Calculated properties

crystal  theory  remark  free energy change ΔG for the reaction at 700 K, 1 bar [kJ/mol]
gas-phase reaction W(O)Me4 → W(O)Me3 + Me  ωB97M-V//PBE0-D3(BJ)  -  66
the gas-phase reaction Ti(NiPr2)(OMe)3 → Ti(OMe)3 + NiPr2  ωB97M-V//PBE0-D3(BJ)  not checked against measurements; unsure, as CCSD(T) disagrees  128